DFT results

ordered Mg0.5Zn0.5O in Cm, Cu_Mg center (site 4 of 4), 1-in-8 replacement by DFT (r2SCAN) → cell parameter a 21.26 Å, b-axis lattice constant 3.283 Å, length of lattice vector c 5.582 Å, mean distance between the dopant and its 4 nearest neighbours 1.985 Å, ΔV/V (per-atom volumes) -0.171 %
YSc5N6 in C2/m by DFT (PBE) → cell parameter a 10.74 Å, b-axis lattice constant 3.239 Å, length of lattice vector c 9.175 Å
ordered Si2.5Ge0.5N4 in Pm, C_N center (site 8 of 8), x_C = 6.25% by DFT (r2SCAN) → cell parameter a 7.664 Å, b-axis lattice constant 2.951 Å, length of lattice vector c 7.731 Å, mean distance between the dopant and its 3 nearest neighbours 1.819 Å, ΔV/V (per-atom volumes) 1.362 %
ordered KBr0.75Cl0.25 in Im-3m by DFT (PBEsol) → cell parameter a 7.780 Å
MgAl in R-3m by DFT (PBE) → cell parameter a 3.031 Å, length of lattice vector c 14.69 Å, mass density 2.186 g/cm3, ⟨d_NN⟩ 3.009 Å, shortest interatomic contact 3.009 Å
Ga2TeSe in P-6m2, I substituting for Te, 12.5% I by PBE+D3(BJ) → cell parameter a 3.947 Å, length of lattice vector c 16.32 Å, mean distance between the dopant and its 3 nearest neighbours 2.802 Å, ΔV/V (per-atom volumes) 0.822 %
ScAlN2 in R-3m by DFT (PBE) → cell parameter a 3.055 Å, length of lattice vector c 14.81 Å, mass density 4.159 g/cm3, ⟨d_NN⟩ 2.127 Å, mean Sc–neighbor distance (6 nearest neighbors) 2.209 Å
CsCaCl3 (cesium calcium chloride) in Cmmm, Bi_Ca center, 1 in every 6, with -1.5% equibiaxial strain parallel to (110) in the ordered crystal's frame by DFT (PBE) → cell parameter a 7.614 Å, b-axis lattice constant 8.065 Å, length of lattice vector c 5.383 Å, mean distance between the dopant and its 6 nearest neighbours 2.885 Å, ΔV/V (per-atom volumes) 3.120 %
ordered Si0.5Ge0.5 in I212121 by DFT (r2SCAN) → cell parameter a 5.552 Å, b-axis lattice constant 5.552 Å, length of lattice vector c 11.07 Å
TaSiC2 in R3m by DFT (PBEsol) → cell parameter a 3.192 Å, length of lattice vector c 16.57 Å
W2B (ditungsten boride) in I4/mcm, (001) biaxial strain, ε_∥ = -2% by DFT (PBE) → cell parameter a 5.470 Å, length of lattice vector c 4.888 Å; vs experiment: unstrained W2B (CuAl2 type (C16), I4/mcm): a = 5.56, c = 4.74 Å
ordered Ti0.5Zr0.5N in P4/mmm by DFT (r2SCAN) → cell parameter a 3.139 Å, length of lattice vector c 4.433 Å